Calculated properties

HSE06 run on As1 Cs1 H2 [Cm], neutral Cs vacancy defect, calculated in a cell of 48 atoms (remark: doubtful: the run may have ended in a false, metastable or unconverged electronic or spin state) finished: theoretical maximum gap around the Fermi energy = 1.587 eV, largest on-site spin moment = 0.174 Bohr magnetons
PBEsol run on Ag1 Cu5 Ni1 [I4mm], neutral Ag vacancy defect, 35-atom supercell, referenced to the pure elements finished: E_f = 0.58 eV
HSE06 run on Ca2 Se4 Sn1 (010) [Pbam], t_film = 5.8 Å finished: theoretical minimum direct energy gap = 1.935 eV
SevenNet-0 (machine-learned potential) run on Ag2HgSiOTe2Se [Cm] finished: formation energy per atom = -0.43 eV/atom